Simulation summary

## tetragonal CuAgCaSi2 in I-4m2, (100) facet, 4.1 Å slab
AM05 results
average DOS within approximately ±0.2 eV of the Fermi level: 0.622 states/eV per atom

## hexagonal NbS2 (niobium(IV) sulfide) in P-6m2, 2D form, 2 monolayers
r2SCAN+D3(BJ) results
average DOS within approximately ±0.2 eV of the Fermi level: 0.890 states/eV per atom

## L10 IrNb, (101) facet, 6.9 Å slab
HISS results
remark: doubtful: the cells may differ in a second way, such as a distortion that only some of them made, so their differences needn't come from the stated change
average DOS within approximately ±0.2 eV of the Fermi level: 0.552 states/eV per atom

## tetragonal NiTiHf2 in P4/mmm, (110) facet, 4.4 Å slab
LDA results
average DOS within approximately ±0.2 eV of the Fermi level: 1.122 states/eV per atom